Simulation summary

Formula & Space group & System & Functional & Remark & Result \\
\hline
elementary step SiH3CH3* ⟶ CH3* + SiH3* on NiSi2(111) (Si termination) precovered with 5.2 CH2CHCH2/nm² & - & surface cell area 1.15 nm² & RPBE//rev-vdW-DF2 & not checked against measurements; the surface itself rearranges; the layer has a lower arrangement that the search missed; the search may have missed a lower arrangement of the layer & reaction energy (each species adsorbed separately) 0.95 eV \\
amorphous In-Ga-Zn oxide (In:Ga:Zn = 2:1:3) & - & O atom (bonded to 4 Zn; 3.06 Å from the defect) at an O vacancy holding one H (charge +1; as H on metal; the missing O was bonded to 1 Ga and 3 Zn; nearest metals Zn at 1.8 Å, Zn at 2.0 Å, Zn at 2.3 Å, Ga at 2.9 Å and Zn at 3.4 Å) & HSE06 on r2SCAN geometries & such values missed their lab check; a learned potential made the glass & quadrupole coupling C_Q of ¹⁷O -2.87 MHz \\
amorphous In-Ga-Zn oxide (In:Ga:Zn = 3:2:1) & - & O atom (bonded to 1 In and 2 Ga at 1.83 to 2.13 Å), defect-free, quenched sample 3 & r2SCAN & such values missed their lab check; a learned potential made the glass & quadrupole coupling C_Q of ¹⁷O 6.16 MHz; field-gradient asymmetry η 0.61 \\
orthorhombic dinickel silicide (Ni2Si) & Pnma & vacancy-mediated migration of Al, at a Ni lattice site with a paired Ni vacancy, cell axes ordered b < a < c, rich limits bounded by the pure elements or by spontaneously forming vacancies, no competing compounds included & PBEsol on r2SCAN geometries & the same calculation in r2SCAN missed its lab check; diffusion in real samples may be far faster & activation energy of diffusion with equilibrium vacancies (Ni-rich) 2.43 eV; activation energy of diffusion with equilibrium vacancies (Si-rich) 1.50 eV \\
cubic boron monoarsenide & - & (V_B + Si_B) complex, most stable configuration on the diffusion path & PBEsol & not checked against measurements & relaxation volume (charge -2, Fermi level at the valence band top) 9.7 Å³; relaxation volume (charge -2, Fermi level at the conduction band bottom) 12.0 Å³ \\
alpha-AlF3 (01-12), 5-fold coordinated site & - & ligand transfer F* + Zn(C2H5)2 → C2H5* + ZnF(C2H5), which hands C2H5 to a top Al atom (originally bonded to 5 F), 1.92 nm² surface cell & transition-state theory on r2SCAN+rVV10 & this method missed its lab check on barriers; a lower path may exist; the products lie above the transition state & log10 of the rate constant of crossing the barrier in s⁻¹ (from the adsorbed state, 150 °C) 4.4; log10 of the rate constant of crossing the barrier in s⁻¹ (from the adsorbed state, 250 °C) 5.9; log10 of the rate constant of crossing the barrier in s⁻¹ (from the adsorbed state, 350 °C) 6.9 \\
Sc_Rh defect 2.2 Å below the Rh(111) surface & - & - & BEEF-vdW on rescaled rev-vdW-DF2 geometries & the same calculation in rev-vdW-DF2 missed its lab check on pure metals & substitution energy (Sc taken from solid Sc, Rh returned to solid Rh) -2.56 eV; segregation energy (from the like site 4.3 Å deep, negative if this site is favored) -0.51 eV \\
clean amorphous Al2O3 surface & - & reacted GaMe3 (split into C2H6Ga (on O) and CH3 (on Al)), adsorbed at an areal density of 0.90/nm² & r2SCAN on r2SCAN+rVV10 geometries & one small patch, and a learned potential made the glass; other products may be lower & shift of the vacuum level by the adsorbate (relative to the adsorbate-free surface) -0.19 eV \\
GaAs (F-43m) with Hg replacing 3.12% of the Ga atoms (6.9×10²⁰ cm⁻³) & - & periodic charge-neutral doping, pristine r2SCAN lattice constants, SOC not included & HSE06 on r2SCAN geometries & not checked against measurements & shift of the valence band edge on doping (aligned at the host's cores) 0.166 eV; spectral weight kept by the valence band edge 90 %; share of the valence band edge on Hg 4.3 %; shift of the conduction band edge on doping (aligned at the host's cores) 0.041 eV; spectral weight kept by the conduction band edge 97 %; share of the conduction band edge on Hg 0.4 % \\
model 3 of the polar SiO2/4H-SiC interfaces & - & Si atom (bonded to 2 O at 1.64 to 1.67 Å, 1 C at 1.94 Å and 1 Si at 2.50 Å; 1.4 Å from the defect's centre; 1.3 Å into the amorphous SiO2 from the interface at the C face (000-1) of 4H-SiC) at an O vacancy (charge 0; 1.7 Å into the amorphous SiO2 from the interface at the C face (000-1) of 4H-SiC) in a stack & HSE06 ΔSCF & atoms' shifts narrowly missed their lab check; one small model of the interface; the frozen core made Si's shifts 12% too large in test molecules; includes this model's interface dipole & core-level Si 2p binding-energy shift (relative to the mean line inside the 4H-SiC without the defect) 1.37 eV \\
an N dangling bond (backed by two Si) with O in place of the N near the interface of Si3N4 on the polar faces of GaN & - & 2.7 Å into the amorphous Si3N4 from interface 1, the Ga face, (0001), of GaN against Si3N4 & HISS & one site in one model; not checked against measurements & passivation reaction energy (negative if exothermic) exchanging atoms with O2 molecules and N2 molecules (Fermi level at mid-gap of GaN) -4.87 eV \\
amorphous In-Zn-O with In:Zn = 1:5 & - & mean spectrum of 8 random O atoms, sample 6, generated by quenching, no defect introduced, smeared by 1 eV, energy axis anchored to the peak position measured for ZnO & LAK with a full core hole on r2SCAN geometries & not checked against measurements; a learned potential made the glass & peak cross-section of the O K-edge absorption (1st of 2 peaks) 0.85 Mb; peak cross-section of the O K-edge absorption (2nd of 2 peaks) 0.66 Mb \\
isolated In adatom at a close-packed step edge of Cu(100) & - & - & PBEsol & the same calculation in r2SCAN+rVV10 missed its lab check on metal adatoms & adsorption energy at the step's foot, from the free atom (negative if bound) -3.467 eV \\
HfF4(100) & - & ligand transfer F* + SiCl(CH3)3 → Cl* + SiF(CH3)3, which hands Cl to a top Hf atom (originally bonded to 6 F), 1.52 nm² cell & ωB97M-V//r2SCAN+rVV10 & r2SCAN+rVV10 missed its lab check on barriers; a more strongly bound state lies off this path & overall barrier (largest rise from any state to a later one, desorption included) 1.05 eV \\
β-Si3N4(0001) functionalized with NH2 at 6.0/nm² and NH at 6.0/nm² & - & gain peak (mostly the symmetric B-H stretch of BH2 bonded to B and N) in the infrared difference spectrum (after less before, reacting groups only, field normal to the surface, 20 cm-1 line width) of the step N-H* + B2H6 → N-B2H5* + H2, cell area 1.5 nm² & r2SCAN+rVV10 & not checked against measurements; the product may have lower forms & infrared intensity gained (per cell, as that of one line of the same height) 16 km/mol \\
hydroxylated wurtzite ZnO(0001), with 5.6 bridging OH per nm² & - & Al atom (in C4H10AlO; bonded to O and C, and to 2 O of the surface) of the adsorbed product of the step O-H* + AlMe2(OiPr) → O-AlMe(OiPr)* + CH4, coverage 0.92 per nm² & PBEsol ΔSCF on r2SCAN+rVV10 geometries & not checked against measurements; the slab has an unscreened polarization field; the product may have lower forms & core-level Al 2p3/2 binding-energy shift (relative to Al bonded to O and 2 C in gaseous AlMe2(OiPr)) -3.30 eV \\
one adsorbed Ta atom on a (110)-oriented Mo substrate compressed by 3% along both in-plane directions & - & - & PBEsol & the same calculation in r2SCAN+rVV10 missed its lab check on metal adatoms & adsorption energy from the free atom (negative if bound) -7.615 eV \\
MgO & Fm-3m & Li on Mg's site next to Li on Mg's site, charge 0, spin 1, about D2h symmetry, nucleus: O with 5 Mg at 2.07 to 2.10 Å and 1 Li at 2.12 Å, 3.04 Å from the atom with the most spin, mean of 4 alike & HSE06 & HSE06, which gave the structure, may spread the hole too far & net p spin on the atom (in its PAW sphere) 0.046 electrons \\
amorphous In-Ga-Zn-O (In:Ga:Zn = 10:1:1) & - & O atom (neighbours In at 2.06 Å (which has 5 O), In at 2.11 Å (5 O), In at 2.15 Å (5 O)), quenched sample no. 5, free of defects & r2SCAN & not checked against measurements; a learned potential made the glass & initial-state O 1s binding-energy shift (relative to its element's mean in the defect-free film) -0.57 eV \\
clean W(110) surface & - & surface W atom (bonded to 10 W, and to Se of the adsorbate; level with the adsorbate-free surface's top heavy atom; one of 3 alike) beside reacted H2Se (split into Se (on W) and 2 × H (on W)), adsorbed at an areal density of 0.88/nm² & PBEsol ΔSCF on r2SCAN+rVV10 geometries & its lab check passed, but had no case like this; other products may be lower & core-level W 4f7/2 binding energy (from the Fermi level, calibrated to one measured line) 31.24 eV; core-level W 4f7/2 binding-energy shift (relative to the substrate's own line) -0.15 eV \\
reaction Hf(N(CH3)2)3(Cp)* → Hf(N(CH3)2)3* + (Cp)* on Si-terminated HfSi(210) (axes b < c < a) & - & - & rev-vdW-DF2 & DFT didn't follow the whole path & Hf-C distance in the transition state (breaking bond) 2.45 Å; magnitude of the transition state's imaginary frequency (rigid slab) 38 cm-1; net Bader charge on the adsorbate in the transition state -0.16 e; zero-point correction to the forward barrier -0.02 eV \\
reaction Al(MeCp)(CH3)2* → Al(MeCp)(CH3)* + CH3* on Al-terminated D023-ZrAl3(110) & - & - & optB88-vdW//rev-vdW-DF2 & the same calculation in rev-vdW-DF2 missed its lab check; no saddle was found on the path & energy of the proposed path's top above the adsorbed reactant 0.00 eV; energy of the proposed path's top relative to the gas-phase reactant -1.55 eV \\
splitting of Al(CH3)F2* into co-products AlF2* and CH3* on the (111) face of platinum & - & - & RPBE//rev-vdW-DF2 & - & energy of the transition state relative to the gas-phase reactant -0.81 eV \\
bare Ge(100) with asymmetric dimers in a p(2×2) arrangement & - & reaction H2O → OH* + H* (dissociative adsorption), 1.28 nm² surface cell & transition-state theory on r2SCAN+rVV10 & this method missed its lab check on barriers & log10 of the rate constant of crossing the barrier in s⁻¹ (from the adsorbed state, 300 °C) 6.5; log10 of the rate constant of crossing the barrier in s⁻¹ (from the adsorbed state, 400 °C) 7.3 \\
Si(110):H (1 H per top Si) & - & etch step (*Si)SiH3 → *SiH + SiH2(g) (SiH2 leaving; once the site has reacted with 2 H2), 1.25 nm² surface cell & HSE06-D3(BJ)//r2SCAN+rVV10 & r2SCAN+rVV10 missed its lab check on desorption; may include the relief of strain in an etched pit & reaction energy (to the separated products) 2.27 eV \\
fluorinated silica glass (SiOF) at 7 at.% F (simulated as Si36F8O68) & - & reaction Si-O + H2S → Si-SH + H-O of one molecule with one Si-O bond, a single 1.63 Å bond, picked for its low product energy, between the attacked Si (bound to 4 O) and the leaving O (bound to 2 Si, bond angle 128°) & r2SCAN+rVV10 & the glass is a bond-switching model & zero-point correction to the energy of the molecule beside the bond before it reacts (relative to the free gas and the empty glass) 0.09 eV; zero-point correction to the reaction energy (from the free gas and the empty glass) 0.13 eV \\
B1 lead monoselenide & - & point defect B_Pb & r2SCAN+rVV10 & - & distance from the B atom to its nearest neighbour, Se (charge +1) 1.96 Å; displacement of the B atom from the lattice site (charge +1) 1.39 Å \\
gallium monoarsenide (GaAs) & - & point defect Au_Ga, charge 0, spin 1, about C3v symmetry, nucleus: Ga with 4 As at 2.43 to 2.46 Å, 3.97 Å from the atom with the most spin, mean of 3 alike & DD-PBE0 on HSE06 geometries & the ground state is unsure; sensitive to the k-mesh & net spin on the atom (in its Voronoi cell) 0.013 electrons \\
Ti3SiC2 & P63/mmc & H migration by the interstitial mechanism, at the highest saddle for diffusion in three dimensions, H next to 1 C & r2SCAN & - & shortest H-C distance 1.12 Å; distance of H from the nearest ideal C site 1.03 Å; length of H's hop 1.38 Å \\
polar o-phase of ZrO2 (Pca2₁) & - & (101) film at 0% in-plane biaxial strain, single-domain switching, polar and nonpolar (spacer) layers trading places & r2SCAN+rVV10 & - & mean travel of the anions relative to the cations 0.577 Å; effective charge of an anion over its travel -1.97 e \\
o-hafnium(IV) oxide & Pca21 & (Y_Hf + Ta_Hf) complex, ground-state structure at each charge state q & r2SCAN & not checked against measurements & transition level above valence band (0/-1) 4.09 eV; pressure coefficient of the transition level's height above the valence band (0/-1) 14 meV/GPa; pressure coefficient of the transition level's depth below the conduction band (0/-1) -3 meV/GPa \\
HfO2:S in the polar Pca21 orthorhombic phase, 6.25% anion-site substitution & - & stress-free Hf32O60S4 supercell, uniform ferroelectric switching through the tetragonal phase & HSE06 on r2SCAN+rVV10 geometries & the tetragonal structure is distorted & calculated band gap (at the transition state) 3.67 eV \\